Calculated properties

When lutetium incorporated on the tungsten sublattice (Lu_W) in 2H-WSe2 (1 in 8) is calculated with PBEsol (remark: doubtful: it includes the strain energy of another functional's geometry), the substitution energy is 0.10 eV. When zinc incorporated on the indium sublattice (Zn_In) (6-fold site) in Ni3AgIn2 in P-6m2 (1 in 12) is calculated with HSE06, the substitution energy is 0.69 eV. When calcium incorporated on the tungsten sublattice (Ca_W) in beta-WP2 (1 in 12) is calculated with r2SCAN, the substitution energy is 1.49 eV. We ran MACE-MPA-0 (machine-learned potential) on magnesium incorporated on the aluminum sublattice (Mg_Al) in In3GaAl2N6 in C2 (1 in 8) and found that its substitution energy is 1.82 eV. We ran HSE06 on zirconium incorporated on the hafnium sublattice (Zr_Hf) (site 2 of 2) in Hf2AsP in R3m (1 in 26) and found that its substitution energy is -0.39 eV. When tin incorporated on the aluminum sublattice (Sn_Al) in sodalite-type Sr4Al6O12S (1 in 12) is calculated with r2SCAN, the substitution energy is 6.45 eV. We ran HSE06 on Sn substituting for Ti in geikielite (MgTiO3) in R-3 (1 in 8) and found that its substitution energy is 5.18 eV. When chlorine incorporated on the carbon sublattice (Cl_C) in Ni3InC in R-3m (1 in 7) is calculated with rev-vdW-DF2 (remark: doubtful: it includes the strain energy of another functional's geometry), the substitution energy is 1.20 eV.